Computed values

W2Ir3Zn [P4/mmm], Ga_Zn, 1-in-4 replacement by r2SCAN+SOC -> D(E) averaged from about 0.4 eV below to about 0.4 eV above EF 0.423 states/eV per atom
Hf2TiN3 [P21/m] by PBEsol -> D(E) averaged from about 0.4 eV below to about 0.4 eV above EF 0.354 states/eV per atom
Fe3Co3Ga2 [Pmmm], neutral Ga-on-Fe antisite (next to 6 Co and 2 Fe), 32-atom cell by N12 -> D(E) averaged from about 0.4 eV below to about 0.4 eV above EF 0.827 states/eV per atom, spin polarization near EF -25.92 %, total magnetization of the cell 34.58 μ_B, max. atomic spin moment ms 2.601 μ_B
Au3Cu [Pm-3m], Hg substituting for Au, 8.33% Hg by r2SCAN+SOC -> D(E) averaged from about 0.4 eV below to about 0.4 eV above EF 0.275 states/eV per atom
Ca2HfIr3 [P63/mmc], neutral Hf-on-Ir antisite, 36-atom cell by vdW-DF-cx -> D(E) averaged from about 0.4 eV below to about 0.4 eV above EF 0.627 states/eV per atom
Ba2Ag3Al4Sn [C222], Ge_Al (site 3 of 3), 1-in-12 replacement by r2SCAN -> D(E) averaged from about 0.4 eV below to about 0.4 eV above EF 0.469 states/eV per atom
Nb3Ni [Pm-3n], neutral Nb vacancy, 32-atom cell by r2SCAN -> D(E) averaged from about 0.4 eV below to about 0.4 eV above EF 0.996 states/eV per atom
FeNi14Si [P4/mmm] by r2SCAN+rVV10 -> D(E) averaged from about 0.4 eV below to about 0.4 eV above EF 0.975 states/eV per atom, spin polarization near EF -64.59 %, max. atomic spin moment ms 3.146 μ_B
TiAgZn6 [P4/mmm] by HSE06 -> D(E) averaged from about 0.4 eV below to about 0.4 eV above EF 0.282 states/eV per atom
W2Cr2CN3 [P-6m2], neutral C interstitial, 32-atom cell by optB88-vdW -> D(E) averaged from about 0.4 eV below to about 0.4 eV above EF 0.603 states/eV per atom
TlTe (thallium monotelluride) [C2/c], In_Tl, 1-in-16 replacement by HSE12 (remark: doubtful) -> D(E) averaged from about 0.4 eV below to about 0.4 eV above EF 0.176 states/eV per atom
NbW2 [P-3m1] by r2SCAN -> D(E) averaged from about 0.4 eV below to about 0.4 eV above EF 0.464 states/eV per atom